InTlH6 in Fm-3m, no. 225
functional: RPA@r2SCAN
formation energy: 0.60 eV per atom

HfTa3V4 in P4/mmm, no. 123
functional: PET-OMat-S (machine-learned potential)
elastic constant C44: 26.42 GPa
Poisson's ratio (Hill average): 0.404
longitudinal speed of sound in a polycrystal: 4.096 km/s
transverse speed of sound in a polycrystal: 1.643 km/s
elastic Debye temperature: 217.8 K